Simulation summary

PtSeS on PdSe2 was studied in r2SCAN+rVV10 with HSE06 band edges, where its electron barrier from the lower sheet into the upper equals -0.726 eV.
Within r2SCAN+rVV10, MoS2 (0001) (P6_3/mmc) on Bi2Al4O9 (010) (Pbam) is found to have a work of separation of 0.178 J/m², a shortest distance across of 3.46 Å and an interface dipole of 0.0574 eV.
an Os3Ti electrode on a-ZrO2 was studied in DFT-r2SCAN (remark: a learned potential made the glass), where its work function of the parted electrode equals 4.04 eV and its unrelaxed work of separation equals 3.28 J/m².
Within DFT-r2SCAN, FeCo3Ge [Cmcm] is found to have a largest atomic moment of 3.02 μB, a magnetisation of 1.538 T, a size of the spin polarisation at Fermi level of 37 % and a lead of parallel spins over the best other order of 111 meV per magnetic atom.